Simulation summary

Within DFT (r2SCAN), monoclinic RbEu(SeO4)2 (C2/m, No. 12) is found to have a mean net atomic charge of Rb from Bader analysis of 0.92 e, a mean net atomic charge of Eu from Bader analysis of 2.24 e, a mean net atomic charge of Se from Bader analysis of 3.00 e and a mean net atomic charge of O from Bader analysis of -1.15 e.

trigonal Hg2UF6 (P-31m, No. 162) was studied in r2SCAN+rVV10, where its Hg 5d partial density of states at the Fermi level per eV per Hg atom equals 0.008, its U 6d partial density of states at the Fermi level per eV per U atom equals 0.005, its U 5f partial density of states at the Fermi level per eV per U atom equals 1.99 and its F 2p partial density of states at the Fermi level per eV per F atom equals 0.008.

ScHfNi10 (Pmmm) was studied in DFT (r2SCAN), where its electronic density of states N(E_F) with SO coupling equals 0.73 per eV per atom and its E_coh (SOC) equals 4.90 eV atom⁻¹.

Within DFT (r2SCAN), cubic Ti6PdBi (Pm-3, No. 200) is found to have a magnetic moment of 0.00 μB/atom.